Crystal & Space group & System & Theory & Remark & Result \\
\hline
Mn6N & P-31m & +0.8% biaxial strain in the (0001) plane & PBEsol+DMFT & - & max. long-lived d moment (PM state) 0.601 Bohr magnetons; largest unscreened (instantaneous) d-shell local moment 2.170 Bohr magnetons; quasiparticle mass enhancement 1.798 \\
TiGeP2O & Cc, No. 9 & - & HSE06 & - & min. optical phonon freq. at Γ (imag. as negative) 79.21 cm^-1 \\
HfAg5 & P4/mmm & +1% biaxial strain in the (001) plane & r2SCAN+SOC & - & cell volume per atom 18 Å³ per atom \\
tetragonal Cs$_2$F$_5$Mo & P4/mmm & - & PBEsol & not the ground state & maximum atom-resolved spin moment 1.865 Bohr magnetons \\
alpha-Sr2VO4 & I4/mmm & +1% biaxial strain in the (001) plane & PBEsol+DMFT & - & max. long-lived d moment (PM state) 0.720 Bohr magnetons; largest unscreened (instantaneous) d-shell local moment 1.576 Bohr magnetons; quasiparticle mass enhancement 2.250 \\
orthorhombic AlN$_7$Sc$_6$ & Immm & - & PET-OMAD-S (machine-learned potential) & - & incompressibility 201 GPa \\
VNbW2C2 & Pm & on the lattice of TaNbW2C2 & HISS & - & calculated E$_{gap}$ 0.0 eV \\
hexagonal AlCu$_3$Ni$_2$ & P6/mmm & - & r2SCAN & - & cell volume per atom 12 Å³ per atom \\
orthorhombic CN$_3$VW$_3$ & Pmm2 & - & LDA & - & cell volume per atom 10 Å³ per atom \\
rhombohedral BCl$_2$KO$_3$Zn$_2$ & R32 & (0001) in-plane biaxial strain of +1.5% & HSE06 & - & (0001) out-of-plane strain -1.824 % \\
orthorhombic Ta$_5$V & Cmmm & - & HSE06 & without LO-TO splitting & highest optical phonon frequency at Γ 232 cm^-1 \\
hexagonal C$_2$N$_3$Nb$_3$Ta$_2$ & P$\bar{6}$m2 & - & r2SCAN & - & density of states N(E) averaged over approximately E$_F$ ± 0.2 eV 0.410 states/eV per atom \\